First-principles data

compound, space group, functional, remark, formation enthalpy [eV atom⁻¹]
MgCoMn3O8, P63mc, BEEF-vdW, not the ground state, -1.79